Computed values

1. isolated Cu adatom on Pt(100): r2SCAN+rVV10 d<sub>min</sub>(adatom–Pt) at the saddle point of the lowest-energy hopping path 2.39 Å, vertical distance above the clean surface's outermost atom at the saddle of the minimum-barrier hop 1.88 Å, Bader charge at the saddle point of the lowest-barrier hop 0.36 e, magnitude of the Hirshfeld atomic spin population N↑ − N↓ of the adatom at the easiest hop's saddle point 0.00 μ_B